DFT results

When Fe5Co2MnNi2 (P4/mmm, tetragonal) is calculated with PBEsol, the V/N is 10.9 Å³/atom. When TaAl (Cmmm, orthorhombic) is calculated with PBEsol, the aggregate shear-wave velocity VS is 2.597 km s⁻¹ and the ΘD (elastic) is 339.9 K. When Au3AgCuIn (P-6m2, hexagonal) (at 2.5 GPa) is calculated with PBEsol, the DOS near EF (about ±0.2 eV) is 0.283 states/eV per atom. When NbTi2VS8 (P2/m, monoclinic) is calculated with SevenNet-0 (machine-learned potential), the lowest ω_opt(Γ) (< 0 if imaginary) is -59.07 cm⁻¹. When Sn3ReS6Se2 (P3m1, trigonal) is calculated with PBE (remark: doubtful: it includes the strain energy of another functional's geometry), the formation energy from the elements is -0.06 eV atom⁻¹. When B2 cobalt monoaluminide (+1% biaxial strain in the (001) plane) is calculated with LDA, the V/N is 11.0 Å³/atom. We ran LDA on InLiO (P4/mmm, tetragonal) and found that its V/N is 12.7 Å³/atom. We ran BLYP on FeCoPtNi (Pmmm, orthorhombic) (remark: doubtful: it includes the strain energy of another functional's geometry) and found that its formation energy from the elements is -0.08 eV atom⁻¹. When CaTiCd4Sb4 (P2/m, monoclinic) (-2.4% uniaxial strain along [010]) is calculated with PET-OMat-S (machine-learned potential), the V/N is 27.5 Å³/atom. When Ga7P5As2 (R3m) (+3% biaxial strain in the (10-10) plane) is calculated with GFN1-xTB (tight binding), the V/N is 23.8 Å³/atom. When LaYO3 (P3m1) (+2.4% biaxial strain in the (0001) plane) is calculated with PBEsol (remark: doubtful), the harmonic mean of the directional hole effective masses is 1.198 m_0. We ran PBE on Ga4BAs2Sb3 (R3m, rhombohedral) and found that its calculated density is 5.316 g/cc, its average nearest-neighbour interatomic distance is 2.448 Å, its a-axis length is 4.132 Å, its c is 51.01 Å and its ⟨dNN⟩ (B site, 4-fold coordination) is 2.389 Å.